Simulation summary

According to HSE06, a Cu-for-Hf substitution in monoclinic HfO₂ (energetically preferred configuration in each charge state) (remark: the supercell may bias an open shell's anisotropy; not checked against measurements) has a ∂E^f/∂ε_biax, (001) plane, tensile ε > 0, q = -2, EF = VBM of -124 meV/% and a strain coefficient of the formation energy for uniaxial stress along [100], tension positive, charge state q = -2, EF = VBM of -71 meV/%.
According to HSE06, a nitrogen–silicon divacancy (Va(N)–Va(Si)) in sinoite (N₂OSi₂) (energetically preferred configuration in each charge state) (remark: the supercell may bias an open shell's anisotropy; not checked against measurements) has a ∂E^f/∂ε_biax, (001) plane, tensile ε > 0, q = +1, EF = VBM of -8 meV/% and a strain coefficient of the formation energy for uniaxial stress along [100], tension positive, charge state q = +1, EF = VBM of 0 meV/%.
According to r2SCAN, a Fe-for-Al substitution in α-Al₂O₃ (energetically preferred configuration in each charge state) (remark: the supercell may bias an open shell's anisotropy; not checked against measurements) has a ∂E^f/∂ε_biax, (001) plane, tensile ε > 0, q = -1, EF = VBM of -265 meV/%, a strain derivative of the defect formation energy for uniaxial stress along [100] (tensile strain positive), charge state -1, EF at the VBM, minimum over defect orientations of -99 meV/% and a strain coefficient of the formation energy (tension positive) for uniaxial loading along [100] with free lateral relaxation, most positive over orientations, charge -1, Fermi level at EV of -84 meV/%.
At the DD-r2SCAN level, a Cr-for-Mg substitution in MgO (energetically preferred configuration in each charge state) (remark: the supercell may bias an open shell's anisotropy; not checked against measurements) shows a minimum dE_f/dε over defect orientations for biaxial tensile strain in the (001) plane, charge state 0 of -87 meV/%, a max. slope of formation energy vs. (001) biaxial tensile strain across orientational variants of the defect, charge 0 of 21 meV/%, a strain derivative of the defect formation energy for uniaxial stress along [110] (tensile strain positive), charge state 0, minimum over defect orientations of -41 meV/% and a rate of change of the formation energy with uniaxial-stress tensile strain along [110], q = 0, highest value over orientations of 10 meV/%.
At the DD-r2SCAN level, a Co-for-Zr substitution in monoclinic O₂Zr (energetically preferred configuration in each charge state) (remark: the supercell may bias an open shell's anisotropy; not checked against measurements) shows a slope of the defect formation energy versus biaxial strain in the (001) plane (tensile positive) for charge state 0 of 107 meV/% and a dE_f/dε (uniaxial stress ∥ [100], tensile ε > 0, q = 0) of 1 meV/%.
According to HSE06, the C-P pair (C(Si)–P(Si)) in β-N₄Si₃ (space group P6₃/m) (energetically preferred configuration in each charge state) (remark: the supercell may bias an open shell's anisotropy; not checked against measurements) has a slope of the defect formation energy versus biaxial strain in the (001) plane (tensile positive) for charge state 0 of 331 meV/%, a strain derivative of the defect formation energy for uniaxial stress along [100] (tensile strain positive), charge state 0, minimum over defect orientations of 72 meV/% and a rate of change of the formation energy with uniaxial-stress tensile strain along [100], q = 0, highest value over orientations of 132 meV/%.
At the HSE06 level, the Mg-N pair (Mg(Hf)–N(O)) in HfO₄Zr (space group Pc) (ordered alloy, lowest-energy configuration for each charge state) (remark: the supercell may bias an open shell's anisotropy; not checked against measurements) shows a ∂E^f/∂ε_biax, (001) plane, tensile ε > 0, q = +2, EF = VBM of -58 meV/% and a strain coefficient of the formation energy for uniaxial stress along [100], tension positive, charge state q = +2, EF = VBM of -17 meV/%.
At the DD-r2SCAN level, the N-vacancy pair (N(O)–Va(O)) in GaInO₄Zn (space group P2/m) (cation-ordered structure, lowest-energy configuration for each charge state) (remark: the pair may not be bound; the supercell may bias an open shell's anisotropy; not checked against measurements) shows a ∂E^f/∂ε_biax, (001) plane, tensile ε > 0, q = +2, EF = VBM of 40 meV/% and a strain coefficient of the formation energy for uniaxial stress along [100], tension positive, charge state q = +2, EF = VBM of -7 meV/%.
According to r2SCAN, N on O's site in cubic Y2O3 (space group Ia-3) (in its lowest form at each charge) (remark: the supercell may bias an open shell's anisotropy; not checked against measurements) has a minimum dE_f/dε over defect orientations for biaxial tensile strain in the (001) plane, charge state 0 of -32 meV/%, a max. slope of formation energy vs. (001) biaxial tensile strain across orientational variants of the defect, charge 0 of -16 meV/%, a strain derivative of the defect formation energy for uniaxial stress along [110] (tensile strain positive), charge state 0, minimum over defect orientations of -30 meV/% and a rate of change of the formation energy with uniaxial-stress tensile strain along [110], q = 0, highest value over orientations of 5 meV/%.
According to DD-r2SCAN, Rh on Ga's site in beta-Ga2O3 (space group C2/m) (in its lowest form at each charge) (remark: the supercell may bias an open shell's anisotropy; not checked against measurements) has a ∂E^f/∂ε_biax, (001) plane, tensile ε > 0, q = +1, EF = VBM of -15 meV/% and a strain coefficient of the formation energy for uniaxial stress along [100], tension positive, charge state q = +1, EF = VBM of 10 meV/%.
At the r2SCAN level, an Ag-for-Ge substitution in rutile GeO₂ (space group P4₂/mnm) (energetically preferred configuration in each charge state) (remark: the supercell may bias an open shell's anisotropy; not checked against measurements) shows a ∂E^f/∂ε_biax, (001) plane, tensile ε > 0, q = -1, EF = VBM of -155 meV/% and a strain coefficient of the formation energy for uniaxial stress along [100], tension positive, charge state q = -1, EF = VBM of -41 meV/%.
At the HSEsol level, a Cu-for-In substitution in bixbyite In₂O₃ (space group Ia3̄) (energetically preferred configuration in each charge state) (remark: the supercell may bias an open shell's anisotropy; not checked against measurements) shows a slope of the defect formation energy versus biaxial strain in the (001) plane (tensile positive) for charge state 0 of 97 meV/%, a strain derivative of the defect formation energy for uniaxial stress along [110] (tensile strain positive), charge state 0, minimum over defect orientations of 25 meV/% and a rate of change of the formation energy with uniaxial-stress tensile strain along [110], q = 0, highest value over orientations of 41 meV/%.